Calculated properties

formula	symmetry	theory	remark	result
rock-salt KF (100)/cubic Si (110) interface, coincidence cell 2	-	r2SCAN+rVV10	-	work of separation 0.549 J/m²; shortest distance across 1.70 Å; interface dipole -3.11 eV
orthorhombic W2C (111)/rhombohedral As (0001) interface	-	r2SCAN+rVV10	-	work of separation 2.49 J/m²; shortest distance across 2.46 Å; contact potential 0.0163 eV
Al(111) on BeAl2O4(100) (olivine structure)	-	r2SCAN+rVV10	-	spacing 2.02 Å
MgCdZn2S4	I-4, tetragonal	r²SCAN	-	volume 21.7 Å³/atom
PtS2/BiOI van der Waals heterostructure	-	r2SCAN+rVV10	-	binding energy 12.7 meV/Å²; spacing 3.55 Å; interface dipole 0.0966 eV
SiGe (001)/NiGe interface	-	r²SCAN	-	interface energy 1.16 J/m²
tetragonal GeO2 (100)/tetragonal BaTiO3 (100) interface	-	r2SCAN+rVV10	-	work of separation 1.07 J/m²; shortest distance across 1.81 Å; interface dipole 1.27 eV
P6/mmm ZrB2(10-11) on Im-3m Fe(100)	-	r2SCAN+rVV10	-	work of separation 3.90 J/m²; shortest distance across 2.06 Å; contact potential 0.386 eV
P63/mmc Ti2InN(0001) on Imma Zn2SnO4(101) [spinel (111)]	-	r2SCAN+rVV10	this method failed a lab check: work of separation	work of separation 2.82 J/m²
SiH on MgAl2S4	-	r2SCAN+rVV10	-	binding energy 8.19 meV/Å²; spacing 2.78 Å; interface dipole 0.0299 eV
rhombohedral LiRhO2 (0001)/rhombohedral Al2O3 (01-12) interface	-	r2SCAN+rVV10	-	work of separation 1.10 J/m²; shortest distance across 1.81 Å; interface dipole -2.48 eV
orthorhombic ScAlN2 (100) [wurtzite (11-20)]/trigonal SrMg2Bi2 (10-11) interface	-	r2SCAN+rVV10	-	work of separation 1.04 J/m²; shortest distance across 2.05 Å; interface dipole -0.847 eV